Simulation summary

RPBE run on B2 CuZr (remark: doubtful: it includes the strain energy of another functional's geometry) finished: ΔEf = -0.1 eV/atom
PBE+U run on EuPd2Zn2Al in P6/mmm, no. 191 finished: ΔEf = -0.6 eV/atom
PBE run on Al5P3As2 in I-4m2, no. 119 (remark: doubtful: it includes the strain energy of another functional's geometry) finished: ΔEf = -0.6 eV/atom
revTPSS run on NbWTaSi6 in Fmm2, no. 42 (remark: doubtful: it includes the strain energy of another functional's geometry) finished: ΔEf = -0.6 eV/atom
rev-vdW-DF2 run on TaWS3Se in P3m1, no. 156 finished: ΔEf = -1.0 eV/atom
PBE+D3(BJ) run on Ga3PAsSb in Cm, no. 8 finished: ΔEf = -0.2 eV/atom
PBEsol run on Nb3AlC2 in P6_3/mmc, no. 194 finished: ΔEf = -0.7 eV/atom
rev-vdW-DF2 run on SnZnS2 in Pm, no. 6 finished: ΔEf = -0.6 eV/atom
optB86b-vdW run on Co4AgCu3 in I4/mmm, no. 139 (remark: doubtful: it includes the strain energy of another functional's geometry) finished: ΔEf = 0.3 eV/atom
optB88-vdW run on LuYAl2O6 in P-3m1, no. 164 finished: ΔEf = -3.6 eV/atom
LDA run on WS3 in P4/ncc (remark: doubtful: it includes the strain energy of another functional's geometry) finished: ΔEf = -0.4 eV/atom
LDA run on alpha-TiPt (remark: doubtful: it includes the strain energy of another functional's geometry) finished: ΔEf = -1.0 eV/atom
PET-OMat-S (machine-learned potential) run on CsAu2I3 in Cmcm finished: ΔEf = -0.6 eV/atom
SevenNet-0 (machine-learned potential) run on ScAlO3 in R32, no. 155, R3 order with 29% unlike pairs finished: ΔEf = -3.3 eV/atom
PET-MAD-S 1.6 (machine-learned potential) run on NaSr2AsI2 in P-6m2 finished: ΔEf = -1.6 eV/atom
PBE run on Ta3Si5 in P4/mmm, no. 123 (remark: doubtful: it includes the strain energy of another functional's geometry) finished: ΔEf = 0.1 eV/atom
LDA run on Tl2InBr3 in Cmmm, no. 65 (remark: doubtful: it includes the strain energy of another functional's geometry) finished: ΔEf = -0.9 eV/atom
PBE run on Zn3S2Se in P3m1, no. 156 finished: ΔEf = -0.8 eV/atom
PBEsol run on HfZr2N3 in Immm, no. 71 finished: ΔEf = -1.9 eV/atom
PET-MAD-S 1.6 (machine-learned potential) run on MgCd3Zn2S6 in P3m1 finished: ΔEf = -1.0 eV/atom
LDA run on Ta2O5 in Cmmm, no. 65 finished: ΔEf = -3.3 eV/atom [experiment: Ta2O5 (phase not stated): formation enthalpy -2047 kJ/mol (298 K)]
PBE run on LaOs3Sn2 in P6/mmm, no. 191 finished: ΔEf = 0.2 eV/atom
LDA run on MnNiS2 in Imma, no. 74 finished: ΔEf = -0.4 eV/atom
PBE+U run on NdTlV2O8 in P4/nnc, no. 126 finished: ΔEf = -2.4 eV/atom